DFT results

r2SCAN meta-GGA run on MgPd9TlPb (I4mm, No. 107) finished: enthalpy of formation = -0.33 eV atom⁻¹
HSE06 hybrid DFT run on NaAg3O2 (Ibam) finished: enthalpy of formation = -0.44 eV atom⁻¹
r2SCAN meta-GGA run on Cs3AcF6 (R-3, No. 148) finished: enthalpy of formation = -3.50 eV atom⁻¹
r2SCAN meta-GGA run on scheelite-type BaMoO4 (I41/a, No. 88) finished: enthalpy of formation = -2.77 eV atom⁻¹ [experiment: formation enthalpy -370 kcal/mol, or -2.67 eV/atom (298 K)]
HSE06 hybrid DFT run on BeBrCl (Ima2, No. 46) finished: enthalpy of formation = -1.36 eV atom⁻¹
r2SCAN meta-GGA run on LiPuO3 (P63/mmc) finished: enthalpy of formation = -2.73 eV atom⁻¹
r²SCAN+rVV10 run on Ba4Bi2O (I-42d, No. 122) finished: enthalpy of formation = -1.46 eV atom⁻¹
r²SCAN+rVV10 run on Pb2Mg5Se7 (R-3m, No. 166) finished: enthalpy of formation = -1.20 eV atom⁻¹
r2SCAN meta-GGA run on Al2W2O9 (I4/m, No. 87) finished: enthalpy of formation = -2.57 eV atom⁻¹
r2SCAN meta-GGA run on MgZnSi2P4 (P2221, No. 17) finished: enthalpy of formation = -0.45 eV atom⁻¹
r²SCAN+U run on K2CrRhF6 (Fm-3m, No. 225) finished: enthalpy of formation = -2.58 eV atom⁻¹
r2SCAN meta-GGA run on VFe2Ru (F-43m) finished: enthalpy of formation = -0.14 eV atom⁻¹
r2SCAN meta-GGA run on TiTaCN (R-3m, No. 166) finished: enthalpy of formation = -1.21 eV atom⁻¹
r2SCAN meta-GGA run on TiNi (P31m, No. 157) finished: enthalpy of formation = -0.37 eV atom⁻¹ [experiment: TiNi (CsCl type, Pm-3m): formation enthalpy -15.9 kcal/mol (298 K)]
r²SCAN+rVV10 run on Ac2TiSeS4 (Pmc21, No. 26) finished: enthalpy of formation = -2.12 eV atom⁻¹
r²SCAN+U run on FeGaO3 (P63/mmc, No. 194) finished: enthalpy of formation = -1.82 eV atom⁻¹
r²SCAN+U+rVV10 run on V2MoI6 (P-31m, No. 162) finished: enthalpy of formation = -0.56 eV atom⁻¹
r²SCAN+rVV10 run on TiCuGeSb (P4/nmm, No. 129) finished: enthalpy of formation = -0.29 eV atom⁻¹
r²SCAN+rVV10 run on CaSnSe2 (R-3m, No. 166) finished: enthalpy of formation = -1.33 eV atom⁻¹
r2SCAN meta-GGA run on Mg3TeS2 (P42/mnm) finished: enthalpy of formation = -1.40 eV atom⁻¹
r2SCAN meta-GGA run on Zr2Ga3 (Fdd2, No. 43) finished: enthalpy of formation = -0.69 eV atom⁻¹
r²SCAN+rVV10 run on SrCaI4 (P2/m, No. 10) finished: enthalpy of formation = -1.89 eV atom⁻¹
r²SCAN+U run on Sr4MnO5 (R3m, No. 160) finished: enthalpy of formation = -2.76 eV atom⁻¹
r2SCAN meta-GGA run on BaBeF4 (I41/a, No. 88) finished: enthalpy of formation = -3.90 eV atom⁻¹